Simulation summary

According to PET-MAD-S 1.6 (machine-learned potential), Ti5MoCu2 (space group I4/mmm) has a shear modulus (Hill average) of 42.92 GPa, a Young's modulus (Hill average) of 115.5 GPa, an elastic constant C11 of 202.3 GPa, an elastic constant C12 of 88.52 GPa, an elastic constant C13 of 100.3 GPa and an elastic constant C33 of 146.4 GPa.
At the DFT (r2SCAN) level, Ta3Nb4Fe (space group P4/mmm) shows a density of states within about 0.4 eV of the Fermi level of 1.056 states/eV per atom, a spin polarisation near the Fermi level of 1.49 % and a largest spin moment on one atom of 1.898 μB.